SnO, nanosheet by PBE -> ionization potential 5.01 eV
ZrTe2O8, nanosheet by HSE06@PBE -> ionization potential 10.40 eV
InSe, nanosheet, +4% uniaxial strain along a shortest lattice vector, other dimensions held by rSCAN -> ionization potential 5.61 eV
Bi2As2SeS3Te2, nanosheet, on the lattice of Bi2Sb2SeS3Te2 by PBE (remark: doubtful) -> ionization potential 5.86 eV
ordered MgI1.25Br0.75, nanosheet, +4.5% biaxial strain in its plane by PBEsol -> ionization potential 6.76 eV
MoTe2, nanosheet by PBEsol -> ionization potential 4.08 eV
ScInNb2S4Se4, nanosheet, +1% biaxial strain in its plane by r2SCAN (remark: doubtful) -> ionization potential 5.73 eV
GaTe, nanosheet, -2% biaxial strain in its plane by LDA -> ionization potential 5.48 eV
ordered W0.5Mo0.5O3, nanosheet by HSE06 (remark: doubtful) -> ionization potential 8.97 eV
HfTiS2Se2, nanosheet, +3% biaxial strain in its plane by PBE (remark: doubtful) -> ionization potential 5.80 eV
SnGeSSe3, nanosheet by revPBE (remark: doubtful) -> ionization potential 5.89 eV
GeScSbTe4, nanosheet by PBEsol (remark: doubtful) -> ionization potential 5.76 eV
BiGe2SbS5, nanosheet by HSE06@PBE (remark: doubtful) -> ionization potential 5.86 eV
HfZrSnS6, sheet, -1.2% biaxial strain in its plane by PBE -> ionization potential 6.53 eV
BiSbS3, nanosheet by HSE06@PBE -> ionization potential 6.70 eV
Sb2Se2Te, sheet, +3% biaxial strain in its plane by PBE (remark: doubtful) -> ionization potential 5.19 eV
AsSbSTe2, nanosheet by PBE -> ionization potential 4.73 eV
Ti2S3Se, sheet, on the lattice of Hf2S3Se by HSE06 -> ionization potential 6.57 eV
ordered PbS0.5Se0.5, nanosheet, +1% uniaxial strain in its plane, at right angles to a shortest lattice vector by PBEsol (remark: doubtful) -> ionization potential 4.29 eV
HfSTe, nanosheet by PBE -> ionization potential 5.33 eV
ZrTiSnS6, nanosheet by PBEsol -> ionization potential 6.35 eV
PbCl2, sheet, -0.5% uniaxial strain along a shortest lattice vector by PBE -> ionization potential 7.46 eV
AuCl, sheet by PBE -> ionization potential 5.81 eV
BN, nanosheet, +2.4% uniaxial strain along a shortest lattice vector by LDA -> ionization potential 6.12 eV